{"compound": "BiTeF", "space_group": "P63mc, #186", "system": "(0001) in-plane biaxial strain of +1%", "method": "PET-MAD-S 1.6 (machine-learned potential)", "remark": "without LO-TO splitting", "highest-frequency Γ mode without LO–TO splitting [cm^-1]": 209}